[PBEsol + a Boltzmann size-effect model] ThCr2Si2-type Ir2YSi2, grain-boundary-free, perfectly rough surfaces (p = 0), orientationally averaged (remark: not checked against measurements; its bulk resistivity comes from a calculation that missed its lab check): resistivity of a 5 nm wide square wire at 295 K = 56.0 μΩ cm, resistivity of a 10 nm wide square wire at 295 K = 37.9 μΩ cm, resistivity of a 20 nm wide square wire at 295 K = 28.6 μΩ cm, resistivity of a 50 nm wide square wire at 295 K = 23.1 μΩ cm
[ωB97M-V//ωB97X-D3(BJ)] fragmentation of gas-phase NbO(NH2)2⁺ to NH2⁺ and neutral NbO(NH2) (remark: not checked against measurements): 0 K dissociation energy = 8.60 eV
[HSE06 on r²SCAN geometries] a-InGaO (In:Ga = 1:1), In atom (bonded to 6 O at 2.03 to 2.47 Å), pristine, quenched model 3 (remark: such values missed their lab check, which had only other elements; a learned potential made the glass): C_Q(¹¹⁵In) = 219 MHz
[r²SCAN+rVV10] amorphous Al2O3 with 7.2 OH per nm², Cl atom (bonded to Hf; accepting an H bond from O; Cl-Hf 2.50 Å) of intact adsorbed HfCl4, coverage 0.90 per nm² (remark: one small patch, and a learned potential made the glass; the surface is metastable, as it has a lower form; a bond of the surface opens): accepted H-bond length (H···acceptor, O donor) = 2.20 Å, height h above the top non-H atom of the adsorbate-free slab = 0.0 Å
[HSE] missing O atom with 2 F atoms added, near the boundary of amorphous Al2O3 on amorphous InGaZnO4, 0.7 angstroms inside the InGaZnO4 (amorphous) from interface 2 (remark: one site in one model; a lower structure may be missing; not checked against measurements): Eb (positive = bound) vs. 2 isolated interstitial F atoms 6.3 Å into a-InGaZnO4, EF at the VBM of a-InGaZnO4 = -0.07 eV, energy gained by binding 2 separate interstitial F atoms from 6.3 Å into a-InGaZnO4 (positive if bound), EF at the middle of the a-InGaZnO4 band gap = 2.55 eV
[r²SCAN] amorphous indium gallium zinc oxide with an atomic ratio of In:Ga:Zn = 1:2:1, Ga atom (bonded to 4 O; 2.86 Å from the defect) at interstitial H (charge -1; as a hydroxyl; nearest metals In at 2.6 Å, Ga at 2.6 Å, In at 2.6 Å, Ga at 2.9 Å and Ga at 3.3 Å) (remark: such values missed their lab check; a learned potential made the glass; metals trap two of the electrons, and in HSE06 such forms are almost never as stable as charge +1; includes a lasting rearrangement of the glass): C_Q(⁷¹Ga) = 8.2 MHz, EFG asymmetry parameter η = 0.56
[LDA on r²SCAN+rVV10 geometries] (010) 180° domain wall in orthorhombic Pca21 HfO2, no reversal of the tetragonal pattern, no shift of the polar layers, a strained 0% and b strained -1.5% in the plane normal to the polar axis (remark: not checked against measurements): domain-wall energy = 486.9 mJ/m², barrier for the whole wall to move one step, with oxygen staying in its cation tetrahedron = 61.7 mJ/m²
[r²SCAN] tetragonal InPt5As in P4/mmm: cell length a = 4.021 Å, c-axis lattice parameter = 7.104 Å; vs experimental value: a = 3.997, c = 7.055 Å (tetragonal)
[r²SCAN+rVV10] a-SiO2 (4.1 OH/nm²), reaction [C4H10O3P]* + Ru(chd)(CO)3 → [C4H10O3P]Ru(chd)(CO)2* + CO (Ru(chd)(CO)3 = tricarbonyl(1,3-cyclohexadiene)ruthenium) at a full inhibitor layer of butylphosphonic acid (bound by BuPO3H2 + OH* → PC4H10O3* + H2O; 3.4 per nm²), 1.45 nm² supercell (remark: not checked against measurements; one patch of a glass that a learned potential made; the slab has a lower form): reaction energy from the separated reactants to the adsorbed products = 0.76 eV, reaction energy including product desorption, relative to the separated reactants = 0.96 eV
[HSE] amorphous indium gallium zinc oxide (In:Ga:Zn = 1:1:4 in atomic ratio) with interstitial hydrogen, 156-atom cell, configuration 5 (remark: a learned potential made the glass; not checked against measurements; the RPA puts such levels lower in energy): +1/-1 charge-state transition level measured downward from the CBM (each charge at its preferred site, non-hydride configurations excluded at -1) = -0.79 eV, energy separation EC − ET for the +1/-1 transition between the lowest-energy sites of the two charge states = -0.55 eV
[r²SCAN+rVV10] a 5-atom Pt cluster on bare GaN(10-10), unreacted with the surface (remark: this method missed its lab check; a larger cell may hold a lower, longer shape): energy of the heaped or upright form less the flat-lying form = 0.19 eV
[r²SCAN-D4//ωB97X-D3(BJ)] the gas-phase dissociation InO(OH) → InO + OH (remark: not checked against measurements): ΔE_diss(0 K) = 3.02 eV
[HSE06 on r²SCAN geometries] Si in Fd-3m, Bi on Si's site at the 30° Shockley partial, Burgers vector 1/6⟨112⟩, line along ⟨110⟩, glide plane (111), core structure: glide set, with its core atoms paired along the line, one defect per 15.4 Å of line (remark: the same calculation in r2SCAN missed its lab check): defect–dislocation interaction energy at defect charge q = +1, with attraction counted as positive = 0.32 eV
[one-shot HSE06 on r²SCAN+rVV10 orbitals and geometries] t-Hf0.5Zr0.5O2 (001) slab in vacuum (P42/nmc, 6 cation layers), top and bottom each with 2 NH instead of O per 26 Å² cell, alternating atomic layers of Hf and Zr, (hkl) in the 3.6 × 3.6 × 5.2 Å setting (remark: not checked against measurements; it may have no barrier to the lower form; sensitive to the arrangement of H; only metastable): Δ(E_vac − E_VBM) relative to the bare film (bulk VBM, mean of the two faces) = -1.82 eV
[LAK on r²SCAN geometries] melt-quenched amorphous InGaZnO4 (quench rate 270 K/ps), Ga atom (bonded to 4 O; 3.48 Å from the defect) at an O vacancy (charge 0; the missing O was bonded to 1 In, 1 Ga and 1 Zn; nearest metals Zn at 1.3 Å, Ga at 2.0 Å, In at 2.4 Å, Ga at 3.2 Å and Ga at 3.5 Å) (remark: such values missed their lab check; a learned potential made the glass): C_Q(⁷¹Ga) = -22.3 MHz
[r²SCAN+rVV10] W(NtBu)2(NMe2)2 adsorbed on bare TiN(100), associative (non-dissociative) adsorption at 0.56 nm⁻²: adsorbate charge state from Bader charge analysis (net charge, electron gain negative) = -0.60 e, change in surface work function due to the adsorbate = -0.26 eV